Calculations on a neutral Ti-on-Ni antisite (site 4 of 4) in Ti5Ni5Ge6 in Pm (32-atom cell) with LDA yield a density of states within about 0.4 eV of the Fermi level of 0.756 states/eV per atom.
Calculations on W substituting for Ti in titanium rhodium arsenide (TiRhAs) in P31m (1 in 9) with r2SCAN+rVV10 yield a density of states within about 0.4 eV of the Fermi level of 0.556 states/eV per atom.
With MS-B86bl, we obtain for indium gallium telluride (In5Ga3Te8) in I4/mmm a density of states within about 0.4 eV of the Fermi level of 0.400 states/eV per atom.
Calculations on a neutral Ir-site vacancy (11-fold site) in intermetallic Mg2Ta2Ir3 in R-3m (28-atom cell) with PBEsol yield a density of states within about 0.4 eV of the Fermi level of 0.458 states/eV per atom.
With optB88-vdW, we obtain for a neutral Nb vacancy (site 2 of 5) in Nb14VSn in P4/mmm (32-atom cell) a density of states within about 0.4 eV of the Fermi level of 1.117 states/eV per atom.
With LDA, we obtain for D019 MoIr3 a density of states within about 0.4 eV of the Fermi level of 0.630 states/eV per atom.
With r2SCAN, we obtain for intermetallic MnPt4Co4 in I4/mmm a density of states within about 0.4 eV of the Fermi level of 0.792 states/eV per atom, a spin polarisation near the Fermi level of -43.11 % and a largest spin moment on one atom of 3.846 μB.
With HISS, we obtain for Zr substituting for Sr in beta-SrSi2 in I41/amd (1 in 10) a density of states within about 0.4 eV of the Fermi level of 0.230 states/eV per atom.
Calculations on a neutral Y-site vacancy (site 2 of 2) in intermetallic Y3VPd12 in P4/mmm (32-atom cell) with r2SCAN yield a density of states within about 0.4 eV of the Fermi level of 0.669 states/eV per atom.
With PBEsol, we obtain for Ta3B4 in Immm a density of states within about 0.4 eV of the Fermi level of 0.270 states/eV per atom.
Calculations on scandium molybdenum arsenide (Sc6MoAs2) in P-62m with HLE17 yield a density of states within about 0.4 eV of the Fermi level of 0.971 states/eV per atom.
With HSE06, we obtain for neutral antisite In on the As sublattice in InAlAsSb in Pmmn (32-atom cell) a density of states within about 0.4 eV of the Fermi level of 0.322 states/eV per atom.
With WC, we obtain for a neutral H interstitial in Sc3Zn2Ga in P4/mmm (24-atom cell) a density of states within about 0.4 eV of the Fermi level of 0.669 states/eV per atom.
Calculations on Al substituting for Zn (next to 3 Au and 9 Zn) in intermetallic AuZn5 in P-62m (6.67% Al) with r2SCAN yield a density of states within about 0.4 eV of the Fermi level of 0.191 states/eV per atom.
Calculations on a neutral O-site vacancy in scandium oxide (Sc6O) in P-31m (28-atom cell) with HISS yield a density of states within about 0.4 eV of the Fermi level of 1.099 states/eV per atom.
With HISS, we obtain for TiCo2Al5 in P2/m a density of states within about 0.4 eV of the Fermi level of 0.324 states/eV per atom.
With r2SCAN, we obtain for Zr substituting for Hf (3-fold site) in Hf8CN4 in R-3m (1 in 32) a density of states within about 0.4 eV of the Fermi level of 0.418 states/eV per atom.
With r2SCAN, we obtain for intermetallic IrNiCu2Ag3 in Cm a density of states within about 0.4 eV of the Fermi level of 0.735 states/eV per atom and an energy of mixing from IrNiCu5 and IrNiAg5 in the Cm structure of 70.21 meV/atom.
With HSE12s, we obtain for intermetallic YAu2Al3 in P6/mmm a density of states within about 0.4 eV of the Fermi level of 0.239 states/eV per atom.
Calculations on Sn substituting for Ge in barium aluminum germanide (BaAl2Ge2) in I4/mmm (1 in 10) with optB88-vdW yield a density of states within about 0.4 eV of the Fermi level of 0.247 states/eV per atom.
With PBEsol, we obtain for Sc substituting for Ni in LaNiO3 in R-3c (25% Sc) a density of states within about 0.4 eV of the Fermi level of 0.263 states/eV per atom, a spin polarisation near the Fermi level of -23.75 %, a net spin moment of the cell of 0.991 μB and a largest spin moment on one atom of 0.629 μB.
Calculations on a neutral La-site vacancy (site 2 of 2) in La8Ge5As in I-4 (28-atom cell) with r2SCAN+SOC yield a density of states within about 0.4 eV of the Fermi level of 0.502 states/eV per atom.
With HSE06+D3(BJ), we obtain for 4H-NbSe2 in P-6m2 a density of states within about 0.4 eV of the Fermi level of 0.596 states/eV per atom.
Calculations on Hf2TiN2 in C2/m with r2SCAN+D3(BJ)-ATM yield a density of states within about 0.4 eV of the Fermi level of 0.402 states/eV per atom.